Relaxed structures from a DFT study of the gas-phase abstraction MoF6 + GeH3 → MoF5 + GeH3F

They can include metastable forms and fragments. Learned potentials proposed many of the starting structures.

The products' complex (6 F, 1 Ge, 3 H and 1 Mo atoms, doublet), relaxed in ωB97X-D3(BJ):
11
pbc="F F F"
Mo -0.185 1.445 0.111
F -1.625 0.949 -0.88
F -0.483 -0.624 0.77
F 0.928 0.641 -1.2
F 0.127 3.124 -0.527
F -1.304 2.115 1.442
F 1.164 1.252 1.31
Ge 0.253 -2.018 -0.145
H -0.324 -1.888 -1.546
H -0.303 -3.189 0.664
H 1.752 -1.806 0
